CsCl-type cobalt monoaluminide, +2.25% axial strain along [001] at fixed cross-section
functional: MEAM (force field)
softest optical mode frequency at q = 0 (negative if unstable): 285.0 cm-1

AlCu (P6<sub>3</sub>/mmc), lattice parameters set to SnCu values
functional: PBE
softest optical mode frequency at q = 0 (negative if unstable): 75.10 cm-1

lutetium orthotantalate (LuTaO<sub>4</sub>) (Cmmm)
functional: PBE
softest optical mode frequency at q = 0 (negative if unstable): -105.4 cm-1

GeTiO<sub>3</sub> (Pm-3m)
functional: PBEsol
softest optical mode frequency at q = 0 (negative if unstable): -239.6 cm-1
orientationally averaged electronic relative permittivity ε<sub>r</sub>,∞: 9.740
static refractive index n(0) averaged over directions: 3.121
n<sub>e</sub> − n<sub>o</sub>: 0.000

NdInOS (P4/nmm)
functional: MACE-MPA-0 (machine-learned potential)
softest optical mode frequency at q = 0 (negative if unstable): -96.89 cm-1

CsPbBrCl2 (P4/mmm)
functional: PET-OMat-S (machine-learned potential)
softest optical mode frequency at q = 0 (negative if unstable): -28.09 cm-1

zinc silicon nitride (ZnSiN<sub>2</sub>) (P3m1)
functional: PET-OMAD-S (machine-learned potential)
softest optical mode frequency at q = 0 (negative if unstable): 174.0 cm-1

TiAu<sub>2</sub> (I4/mmm), +1.6% (001) biaxial strain, out-of-plane dimension fixed
functional: MACE-MPA-0 (machine-learned potential)
softest optical mode frequency at q = 0 (negative if unstable): 102.8 cm-1